| Compound | Space group | Theory | Remark | Enthalpy of formation [eV atom⁻¹] | experimental value |
|---|---|---|---|---|---|
| ordered Sn₀.₁Ge₀.₁Si₀.₈ | Cm, monoclinic | r²SCAN | - | 0.05 | - |
| O₈SiTiZr₂ | Pm, monoclinic | HSE | - | -3.10 | - |
| yttrium orthoaluminate | Pmc2₁, orthorhombic | HSE | - | -3.41 | YAlO3 (perovskite, Pnma): formation enthalpy -1813.4 kJ/mol (298 K) |
| CuAg3Zn2Sn2S8 | P1 | r²SCAN-L | doubtful: it includes the strain energy of another functional's geometry | -0.45 | - |
| ordered TiMnCoSn₀.₂₅Ge₀.₇₅ | P-43m, cubic | MACE-MPA-0 (machine-learned potential) | - | -0.36 | - |
| intermetallic Ni₅Al | P-62m, hexagonal | r²SCAN | - | -0.23 | - |
| P₂SbSn₄ | R-3m, rhombohedral | r²SCAN | - | 0.04 | - |
| intermetallic RhAu₈ | I4/mmm, tetragonal | vdW-DF3-opt1 | doubtful: it includes the strain energy of another functional's geometry | 0.05 | - |